{"compound": "dissociation of adsorbed TiNF3 into adsorbed TiF3 and adsorbed N on the N/Ti-terminated (100) surface of TiN", "method": "harmonic transition-state theory on optB88-vdW//rev-vdW-DF2", "remark": "the same calculation in rev-vdW-DF2 missed its lab check on barriers; the saddle has no imaginary mode on a rigid slab", "200 °C forward rate constant, log10(k/s⁻¹)": -15.1, "300 °C forward rate constant, log10(k/s⁻¹)": -9.9, "400 °C forward rate constant, log10(k/s⁻¹)": -6.3, "log10 of the reverse rate coefficient in s⁻¹ per surface site at 300 °C, for unit coverages of the reacting species": 13.1}
{"compound": "tetragonal SnO2 (P42/mnm) with 6.25% of the Sn atoms replaced by Mo (1.7×10²¹ cm⁻³)", "system": "neutral dopants arranged periodically, fixed undoped r2SCAN cell, without spin-orbit interaction", "method": "HSE06 on r2SCAN geometries", "remark": "not checked against measurements", "electron–dopant coupling strength (RMS matrix element × cell volume, Δk = 0.82 Å⁻¹, 1.90 eV from the CB edge) [eV Å³]": 54}